Within PET-MAD-S 1.6 (machine-learned potential), Ta₃In in P4/mmm, No. 123 (+1.2% equibiaxial strain in (100)) is found to have an energy relative to the unstrained cell of 3.021 meV/atom and a mean in-plane stress, positive in tension of 2.093 GPa. CaO (uniaxial strain ∥ [110]: +3%, transverse dimensions constant) was studied in PBEsol, where its energy relative to the unstrained cell equals 7.846 meV/atom and its uniaxial stress, positive in tension equals 6.090 GPa. Be₄Te₃Se in Amm2, No. 38 (+1% equibiaxial strain in (010)) was studied in PET-MAD-S 1.6+D3(BJ) (machine-learned potential), where its energy relative to the unstrained cell equals 1.363 meV/atom and its mean in-plane stress, positive in tension equals 0.980 GPa. LaAuO₂ in R-3m, No. 166 (biaxially strained by +1.5% in the (0001) plane, cell otherwise fixed) was studied in MACE-MPA-0 (machine-learned potential), where its energy relative to the unstrained cell equals 5.154 meV/atom and its mean in-plane stress, positive in tension equals 2.719 GPa. KNa₂TlBrCl₃ in Pm, No. 6 (-3% equibiaxial strain in (001)) was studied in r2SCAN, where its energy relative to the unstrained cell equals 4.974 meV/atom and its mean in-plane stress, positive in tension equals -0.983 GPa. Within PBEsol, LiO in P4₂/mnm, No. 136 (-1% equibiaxial strain in (001)) is found to have an energy relative to the unstrained cell of 0.594 meV/atom and a mean in-plane stress, positive in tension of -0.559 GPa. Within r2SCAN+D3(BJ)-ATM, Sn3TeSe8 in R-3m (+1.5% shear strain between [11-20] and [0001]) is found to have an energy relative to the unstrained cell of 0.134 meV/atom and a shear stress of 0.108 GPa. antifluorite Mg₂Si (+2% equibiaxial strain in (111)) was studied in N12, where its energy relative to the unstrained cell equals 7.192 meV/atom and its mean in-plane stress, positive in tension equals 2.801 GPa. ceria (CeO₂) (uniaxial strain ∥ [001]: +1.5%, transverse dimensions constant) was studied in SOGGA, where its energy relative to the unstrained cell equals 2.875 meV/atom and its uniaxial stress, positive in tension equals 5.278 GPa. Within LDA, GeC in P-6m2, No. 187 (biaxially strained by -3% in the (0001) plane, cell otherwise fixed) is found to have an energy relative to the unstrained cell of 39.40 meV/atom and a mean in-plane stress, positive in tension of -18.05 GPa. Within SevenNet-l3i5 (machine-learned potential), Cr2Ta2C3 in C2/m (+1% biaxial strain in the (010) plane) is found to have an energy relative to the unstrained cell of 2.581 meV/atom and a mean in-plane stress, positive in tension of 3.782 GPa. layered LiNbO₂ (+1.6% equibiaxial strain in (11-20)) was studied in LDA, where its energy relative to the unstrained cell equals 5.355 meV/atom and its mean in-plane stress, positive in tension equals 5.638 GPa. Within PBEsol, Cd₂HgZnSe₄ in Cm, No. 8 (biaxially strained by +1.6% in the (001) plane, cell otherwise fixed) is found to have an energy relative to the unstrained cell of 4.950 meV/atom and a mean in-plane stress, positive in tension of 1.790 GPa. Within mBEEF, KLiPdCl₆ in P312, No. 149 (-1.6% equibiaxial strain in (11-20)) is found to have an energy relative to the unstrained cell of 1.694 meV/atom and a mean in-plane stress, positive in tension of -0.486 GPa. Within r2SCAN+D3(BJ), W3SiGe5 in C2 (+1.8% shear strain between [001] and [010]) is found to have an energy relative to the unstrained cell of 1.683 meV/atom and a shear stress of 2.061 GPa. ZnAlBO₄ in I-4, No. 82 (biaxially strained by +1.6% in the (001) plane, cell otherwise fixed) was studied in r2SCAN+D4, where its energy relative to the unstrained cell equals 5.654 meV/atom and its mean in-plane stress, positive in tension equals 5.551 GPa. CuAgZnGeS₄ in I-4, No. 82 (+3.38% shear, axes [110] and [001]) was studied in r2SCAN+D3(BJ), where its energy relative to the unstrained cell equals 2.508 meV/atom and its shear stress equals 1.214 GPa. ZnSiN2 in R-3m (+0.5% uniaxial strain along [11-20]) was studied in r2SCAN, where its energy relative to the unstrained cell equals 0.312 meV/atom and its uniaxial stress, positive in tension equals 2.445 GPa. Within GFN1-xTB (tight binding), In₂AlGaP₃As in Cm, No. 8 (biaxially strained by +1% in the (010) plane, cell otherwise fixed) is found to have an energy relative to the unstrained cell of 2.297 meV/atom and a mean in-plane stress, positive in tension of 1.519 GPa. Within CHGNet 0.3.0 (machine-learned potential), CdSnS₂ in C2/m, No. 12 (biaxially strained by +2.4% in the (001) plane, cell otherwise fixed) is found to have an energy relative to the unstrained cell of 9.058 meV/atom and a mean in-plane stress, positive in tension of 2.192 GPa. Within r2SCAN+D3(BJ), wurtz-kesterite Cu₂ZnSiS₄ (+2.4% equibiaxial strain in (100)) is found to have an energy relative to the unstrained cell of 8.586 meV/atom and a mean in-plane stress, positive in tension of 3.184 GPa. Within PBEsol, rutile GeO₂ in P4₂/mnm, No. 136 (uniaxial [001] strain of -1%) is found to have an energy relative to the unstrained cell of 1.256 meV/atom and a uniaxial stress, positive in tension of -4.274 GPa. SiC in P3m1, No. 156 (uniaxial [11-20] strain of -3%) was studied in PET-OMAD-S (machine-learned potential), where its energy relative to the unstrained cell equals 13.39 meV/atom and its uniaxial stress, positive in tension equals -14.03 GPa. Within HSE06, gamma-Ge₃N₄ in Fd-3m, No. 227 (uniaxial strain ∥ [001]: +2%, transverse dimensions constant) (remark: doubtful: two programs disagree under PBEsol) is found to have an energy relative to the unstrained cell of 4.951 meV/atom.